Computed values

DFT-PBEsol gives Sc2CoNiO6 (space group P21/c) a spin polarization near EF of 28.02 % and a highest spin moment of any atom of 0.660 μ_B. DFT-r2SCAN predicts that Zr2Ag2In3Sn (space group Fmmm) has an electronic density of states near the Fermi level (within about 0.2 eV) of 0.338 states/eV per atom. DFT-HSE06 gives YScSe2O6F2 (space group Pm) (under biaxial strain of +1.6% in the (010) plane) a theoretical bandgap energy of 5.31 eV. DFT-r2SCAN gives V6CrOsRu4 (space group Immm) a cell volume per atom of 13.2 Å3/atom. DFT-r2SCAN gives cobalt monosilicide (space group P2_13) (cell parameters taken from VSi) an average nearest-neighbor distance of 2.290 Å and an avg. NN distance at the Co site (13 neighbors) of 2.703 Å. DFT-PBEsol predicts that Ti3HfNb2GeSi2 (space group Amm2) has a cell volume per atom of 16.1 Å3/atom. optB88-vdW gives Co3Pt4Cu (space group P4/mmm) a magnetic moment per atom of 0.86 μ_B/atom. DFT-r2SCAN predicts that InGaAl2N3P (space group Imm2) has a cell volume per atom of 14.0 Å3/atom. DFT-r2SCAN predicts that RhNiZnGa (space group F-43m) (+2.4% biaxial strain in the (110) plane) has a cell volume per atom of 12.9 Å3/atom. DFT (LDA) gives GaAl3P3Sb (space group R3m) a bulk modulus B0 of 78 GPa. PET-OMat-S (machine-learned potential) gives Co3Zn2Al (space group I4/mmm) (remark: without LO-TO splitting) an ω_max(Γ) of 335 cm⁻¹. GAM gives H2InCl5 (space group P1) a me* of 0.78 m_e. DFT-HSE06 predicts that Sc2FeAl4Sn2 (space group I4/mmm) has a C33 of 179.9 GPa, a C44 of 27.79 GPa, a Poisson's ratio (Hill) of 0.281, a polycrystalline longitudinal sound velocity of 5.636 km/s, a S-wave velocity of the polycrystalline material of 3.110 km/s and a Debye temperature from elastic constants of 388.6 K. r2SCAN+D3(BJ) predicts that TaNb3B4 (space group Pm-3m) (-1.6% uniaxial strain along [110]) has a cell volume per atom of 11.9 Å3/atom. DFT-PBEsol predicts that NbW5Mo2 (space group I4/mmm) has a cell volume per atom of 15.8 Å3/atom. PET-OMAD-S (machine-learned potential) gives CuBiO2 (space group P2_1/m) (under biaxial strain of -2.25% in the (001) plane) a cell volume per atom of 15.7 Å3/atom. DFT-HSE06 gives NaZr2Cl6 (space group P-31m) an electronic density of states near the Fermi level (within about 0.2 eV) of 0.775 states/eV per atom. PET-OMat-S (machine-learned potential) predicts that MgErCu2 (space group Fm-3m) (remark: not the ground state) has a lowest zone-center optical phonon frequency (negative if imaginary) of 79.08 cm⁻¹. rev-vdW-DF2 gives indium monosulfide (space group P6_3/mmc) (4 GPa) a mh* (harmonic average over directions) of 0.242 m_e. DFT-r2SCAN predicts that Li6AsBi (space group P-6m2) has an E_f of -0.70 eV/atom. DFT-r2SCAN gives Pd2Co3Pt2Ni (space group I-4m2) (under biaxial strain of +0.75% in the (100) plane) a spin polarization near EF of -65.20 %, a highest spin moment of any atom of 2.228 μ_B and a mean in-plane stress (negative in compression) of -0.192 GPa. DFT-HSE06 gives TiCoPtAl (space group P4_222) an electronic density of states near the Fermi level (within about 0.4 eV) of 0.508 states/eV per atom. DFT-r2SCAN predicts that VPt3Se4Te4 (space group P3m1) (FM state) (remark: doubtful: it includes the strain energy of another functional's geometry) has an E_f of -0.42 eV/atom. DFT-r2SCAN gives Hg2SnGeSb3P (space group P1) an electronic density of states near the Fermi level (within about 0.2 eV) of 0.027 states/eV per atom.